Simulation summary

triclinic K2Mg[B6O7(OH)6]2·4H2O (P-1, #2) by r2SCAN → bulk modulus K 25 GPa